Calculated properties

aqueous complex formation ([Zn(H2O)6]^2+ + C2H3N4^- = [Zn(C2H3N4)(H2O)5]^+ + H2O), ligand, in any protonation state: 3-amino-1,2,4-triazole
functional: r2SCAN-D4/SMD//B3LYP-D4 with no outer waters
remark: the same calculation in ωB97M-V/SMD missed its lab check; the method's mean absolute error on like measurements is 8.8 log units
log K for binding at 25 °C: 9.3

[Ga(H2O)6]³⁺(aq) + Br⁻(aq) ⇌ [GaBr(H2O)5]²⁺(aq) + H2O
functional: ωB97M-V/C-PCM//B3LYP-D4 with no outer waters
remark: the same calculation in ωB97M-V/SMD missed its lab check
log K for binding at 25 °C: 10.8

aqueous binding of H2P2O7²⁻ to [Zn(H2O)6]²⁺ yielding [Zn(H2P2O7)(H2O)4] + 2 H2O, ligand, in any protonation state: pyrophosphate
functional: ωB97M-V/SMD//B3LYP-D4 with no outer waters
remark: this method missed its lab check; the method's mean absolute error on like measurements is 8.1 log units
log K for binding at 25 °C: 12.1
standard Gibbs free energy of reaction at 25 °C: -68.9 kJ/mol

aqueous equilibrium [Au(SO3)(H2O)]⁻ + SO3²⁻ ⇌ [Au(SO3)2]³⁻ + H2O, ligand, in any protonation state: sulfite
functional: PBE0-D3(BJ)/SMD//B3LYP-D4 with 12 explicit outer waters
remark: the same calculation in ωB97M-V/SMD missed its lab check; the method's mean absolute error on like measurements is 2.2 log units
log K for binding at 25 °C: 9.9

ligand-exchange equilibrium [Au(H2O)4]³⁺ + C3H2O4²⁻ ⇄ [Au(C3H3O4)(OH)(H2O)2]⁺ + H2O in aqueous medium, ligand, in any protonation state: malonate
functional: r2SCAN-D4/SMD//B3LYP-D4 with no outer waters
remark: the same calculation in ωB97M-V/SMD missed its lab check; the method's mean absolute error on like measurements is 8.8 log units
log K for binding at 25 °C: 45.9

the aqueous equilibrium [Cu(C3H4N2)(H2O)3]⁺ + C3H4N2 ⇌ [Cu(C3H4N2)2]⁺ + 3 H2O, ligand, in any protonation state: pyrazole
functional: ωB97M-V/SMD//B3LYP-D4 with no outer waters
remark: this method missed its lab check; the method's mean absolute error on like measurements is 8.1 log units
log K for binding at 25 °C: 6.0
standard Gibbs free energy of reaction at 25 °C: -34.3 kJ/mol

formation of the neutral aqueous complex [VF3(H2O)3] from [VF2(H2O)4]⁺ and F⁻ with release of H2O
functional: PBE0-D3(BJ)/SMD//B3LYP-D4 with no outer waters
remark: the same calculation in ωB97M-V/SMD missed its lab check; the method's mean absolute error on like measurements is 8.8 log units
log K for binding at 25 °C: 18.9

the aqueous equilibrium [Mg(H2O)6]²⁺ + HO2⁻ ⇌ [Mg(HO2)(H2O)5]⁺ + H2O, ligand, in any protonation state: peroxide
functional: ωB97M-V/C-PCM//B3LYP-D4 with no outer waters
remark: the same calculation in ωB97M-V/SMD missed its lab check
log K for binding at 25 °C: 13.5

[CeF(H2O)7]³⁺(aq) + F⁻(aq) ⇌ [CeF2(H2O)6]²⁺(aq) + H2O
functional: PBE0-D3(BJ)/SMD//B3LYP-D4 with no outer waters
remark: the same calculation in ωB97M-V/SMD missed its lab check; the method's mean absolute error on like measurements is 8.8 log units
log K for binding at 25 °C: 27.2

reaction [Cu(H2O)4]⁺ + C3H6NO2⁻ ⇌ [Cu(C3H6NO2)(H2O)] + 3 H2O in aqueous solution, ligand, in any protonation state: L-alaninate
functional: LC-ωPBE-D3(BJ)/SMD//B3LYP-D4 with no outer waters
remark: the same calculation in ωB97M-V/SMD missed its lab check; the method's mean absolute error on like measurements is 8.8 log units
log K for binding at 25 °C: 14.3

binding of C4H5NO4²⁻ to [Ru(H2O)6]³⁺ in water to give [Ru(C4H5NO4)(H2O)3]⁺ and 3 H2O, ligand, in any protonation state: iminodiacetate
functional: ωB97M-V/SMD//B3LYP-D4 with no outer waters
remark: this method missed its lab check; the method's mean absolute error on like measurements is 8.1 log units
log K for binding at 25 °C: 43.0
standard Gibbs free energy of reaction at 25 °C: -245.2 kJ/mol

reaction [Bi(HO2)2(H2O)4]⁺ + HO2⁻ ⇌ [Bi(HO2)2(H2O2)(OH)] + 3 H2O in aqueous solution, ligand, in any protonation state: peroxide
functional: DLPNO-CCSD(T)/CBS//B3LYP-D4 plus ωB97M-V/SMD solvation with no outer waters
remark: the same calculation in ωB97M-V/SMD missed its lab check; the method's mean absolute error on like measurements is 9.5 log units
log K for binding at 25 °C: 20.3